At the DFT-r2SCAN level, fluorite-type AuGa$_{2}$ shows an elongation of the Wulff shape of 1, a flatness of the equilibrium crystal habit of 1, a surface energy weighted by Wulff facet area fractions of 0.79 J/m², a 5 nm particle formation energy of -0.109 eV/atom, a particle sphericity from the Wulff construction of 0.96 and an area fraction of {100} facets in the Wulff shape of 14.4 %.
At the DFT-r2SCAN level, zircon-type HfSiO$_{4}$ shows an elongation of the Wulff shape of 1.42, a flatness of the equilibrium crystal habit of 1, a percentage of total facet area from the dominant form in the equilibrium morphology of 53 %, a surface energy weighted by Wulff facet area fractions of 1.41 J/m², a 5 nm particle formation energy of -3.324 eV/atom and a particle sphericity from the Wulff construction of 0.90.
According to r²SCAN+D4, Sb$_{16}$Te$_{3}$ (No. 166) has an elongation of the Wulff shape of 1, a flatness of the equilibrium crystal habit of 2.29, a percentage of total facet area from the dominant form in the equilibrium morphology of 50 %, a surface energy weighted by Wulff facet area fractions of 0.31 J/m², a 5 nm particle formation energy of 0.062 eV/atom and a particle sphericity from the Wulff construction of 0.79.
According to r²SCAN+rVV10, Y5Al2Te2 (Cmce) has an elongation of the Wulff shape of 1, a flatness of the equilibrium crystal habit of 1.707, a percentage of total facet area from the dominant form in the equilibrium morphology of 43 %, a surface energy weighted by Wulff facet area fractions of 0.93 J/m², a 5 nm particle formation energy of -0.757 eV/atom and a particle sphericity from the Wulff construction of 0.88.
According to r²SCAN+rVV10, stannite Ag$_{2}$CdSnS$_{4}$ has an elongation of the Wulff shape of 1, a flatness of the equilibrium crystal habit of 1.407, a percentage of total facet area from the dominant form in the equilibrium morphology of 29 %, a surface energy weighted by Wulff facet area fractions of 0.55 J/m², a 5 nm particle formation energy of -0.326 eV/atom and a particle sphericity from the Wulff construction of 0.93.
At the r²SCAN+rVV10 level, SmTaB$_{4}$ (No. 191) shows an elongation of the Wulff shape of 1, a flatness of the equilibrium crystal habit of 1.08, a percentage of total facet area from the dominant form in the equilibrium morphology of 35 %, a surface energy weighted by Wulff facet area fractions of 2.77 J/m², a 5 nm particle formation energy of -0.529 eV/atom and a particle sphericity from the Wulff construction of 0.97.
At the r²SCAN+rVV10 level, Hg$_{2}$CdTe$_{2}$Se (No. 36) shows an elongation of the Wulff shape of 1.49, a flatness of the equilibrium crystal habit of 1.144, a percentage of total facet area from the dominant form in the equilibrium morphology of 40 %, a surface energy weighted by Wulff facet area fractions of 0.29 J/m², a 5 nm particle formation energy of -0.233 eV/atom and a particle sphericity from the Wulff construction of 0.90.
According to DFT-r2SCAN, LaHfSbO$_{6}$ (No. 149) has an elongation of the Wulff shape of 1, a flatness of the equilibrium crystal habit of 1.23, a surface energy weighted by Wulff facet area fractions of 1.09 J/m², a 5 nm particle formation energy of -2.822 eV/atom and a particle sphericity from the Wulff construction of 0.918.
At the r²SCAN+rVV10 level, Ho5CoBi2 (Pnma) shows an elongation of the Wulff shape of 1.04, a flatness of the equilibrium crystal habit of 1.11, a percentage of total facet area from the dominant form in the equilibrium morphology of 18 %, a surface energy weighted by Wulff facet area fractions of 1.10 J/m², a 5 nm particle formation energy of -0.423 eV/atom and a particle sphericity from the Wulff construction of 0.95.
At the DFT-r2SCAN level, Ti3InO (Cmcm) shows an elongation of the Wulff shape of 1.01, a flatness of the equilibrium crystal habit of 1.03, a percentage of total facet area from the dominant form in the equilibrium morphology of 28 %, a surface energy weighted by Wulff facet area fractions of 1.703 J/m², a 5 nm particle formation energy of -1.070 eV/atom and a particle sphericity from the Wulff construction of 0.95.
According to r²SCAN+rVV10, Sc$_{3}$SbTe$_{2}$ (No. 71) has an elongation of the Wulff shape of 1, a flatness of the equilibrium crystal habit of 1.016, a surface energy weighted by Wulff facet area fractions of 0.60 J/m², a 5 nm particle formation energy of -1.130 eV/atom and a particle sphericity from the Wulff construction of 0.82.
According to DFT-r2SCAN, ZrNiGe (No. 62) has an elongation of the Wulff shape of 1.04, a flatness of the equilibrium crystal habit of 1.06, a percentage of total facet area from the dominant form in the equilibrium morphology of 20 %, a surface energy weighted by Wulff facet area fractions of 1.94 J/m², a 5 nm particle formation energy of -0.585 eV/atom and a particle sphericity from the Wulff construction of 0.95.
According to r²SCAN+rVV10, Zr2Se2S (C2/m) has an elongation of the Wulff shape of 1.13, a flatness of the equilibrium crystal habit of 1.118, a percentage of total facet area from the dominant form in the equilibrium morphology of 32 %, a surface energy weighted by Wulff facet area fractions of 0.71 J/m², a 5 nm particle formation energy of -1.553 eV/atom and a particle sphericity from the Wulff construction of 0.87.
According to DFT-r2SCAN, cubic perovskite BaNbO$_{3}$ has an elongation of the Wulff shape of 1, a flatness of the equilibrium crystal habit of 1, a percentage of total facet area from the dominant form in the equilibrium morphology of 41 %, a surface energy weighted by Wulff facet area fractions of 1.391 J/m², a 5 nm particle formation energy of -2.967 eV/atom and a particle sphericity from the Wulff construction of 0.96.
At the r²SCAN+rVV10 level, LuNbGe (P4/nmm) shows an elongation of the Wulff shape of 1, a flatness of the equilibrium crystal habit of 1.4, a percentage of total facet area from the dominant form in the equilibrium morphology of 29 %, a surface energy weighted by Wulff facet area fractions of 1.81 J/m², a 5 nm particle formation energy of -0.442 eV/atom and a particle sphericity from the Wulff construction of 0.92.
At the r²SCAN+rVV10 level, CuAu-I ordered InGaAs$_{2}$ (No. 115) shows an elongation of the Wulff shape of 1, a flatness of the equilibrium crystal habit of 1, a percentage of total facet area from the dominant form in the equilibrium morphology of 63 %, a surface energy weighted by Wulff facet area fractions of 0.752 J/m², a 5 nm particle formation energy of -0.224 eV/atom and a particle sphericity from the Wulff construction of 0.92.
At the DFT-r2SCAN level, hcp Hf (P63/mmc) shows an elongation of the Wulff shape of 1.02, a flatness of the equilibrium crystal habit of 1, a surface energy weighted by Wulff facet area fractions of 2.00 J/m², a 5 nm particle formation energy of 0.346 eV/atom, a particle sphericity from the Wulff construction of 0.97 and an area fraction of {0001} facets in the Wulff shape of 8.5 %.
According to DFT-r2SCAN, Ca2RuO4 (Pbca) has an elongation of the Wulff shape of 1.015, a flatness of the equilibrium crystal habit of 1.25, a percentage of total facet area from the dominant form in the equilibrium morphology of 40 %, a surface energy weighted by Wulff facet area fractions of 1.06 J/m² and a 5 nm particle formation energy of -2.265 eV/atom.
According to r²SCAN+rVV10, permingeatite (Cu$_{3}$SbSe$_{4}$) has an elongation of the Wulff shape of 1, a flatness of the equilibrium crystal habit of 1.05, a percentage of total facet area from the dominant form in the equilibrium morphology of 51 %, a surface energy weighted by Wulff facet area fractions of 0.45 J/m², a 5 nm particle formation energy of -0.137 eV/atom and a particle sphericity from the Wulff construction of 0.94.
At the DFT-r2SCAN level, Ti6CO2 (P-31m) shows an elongation of the Wulff shape of 1.02, a flatness of the equilibrium crystal habit of 1, a percentage of total facet area from the dominant form in the equilibrium morphology of 32 %, a surface energy weighted by Wulff facet area fractions of 2.03 J/m², a 5 nm particle formation energy of -1.343 eV/atom and a particle sphericity from the Wulff construction of 0.96.
According to DFT-r2SCAN, Ti3Sn7O20 (Cmmm) has an elongation of the Wulff shape of 1.343, a flatness of the equilibrium crystal habit of 1.06, a percentage of total facet area from the dominant form in the equilibrium morphology of 37 %, a surface energy weighted by Wulff facet area fractions of 1.27 J/m², a 5 nm particle formation energy of -2.154 eV/atom and a particle sphericity from the Wulff construction of 0.90.
According to r²SCAN+rVV10, SmCd$_{2}$Pb (No. 123) has an elongation of the Wulff shape of 1, a flatness of the equilibrium crystal habit of 1.166, a percentage of total facet area from the dominant form in the equilibrium morphology of 29 %, a surface energy weighted by Wulff facet area fractions of 1.01 J/m², a 5 nm particle formation energy of -0.250 eV/atom and a particle sphericity from the Wulff construction of 0.96.
At the DFT-r2SCAN level, RbCuF$_{5}$ (No. 123) shows an elongation of the Wulff shape of 1.29, a flatness of the equilibrium crystal habit of 1, a percentage of total facet area from the dominant form in the equilibrium morphology of 29 %, a surface energy weighted by Wulff facet area fractions of 0.227 J/m², a 5 nm particle formation energy of -1.850 eV/atom and a particle sphericity from the Wulff construction of 0.95.
According to DFT-r2SCAN, LaEu4O5 (I4/mmm) has an elongation of the Wulff shape of 1, a flatness of the equilibrium crystal habit of 1, a surface energy weighted by Wulff facet area fractions of 0.715 J/m², a 5 nm particle formation energy of -2.928 eV/atom and a particle sphericity from the Wulff construction of 0.84.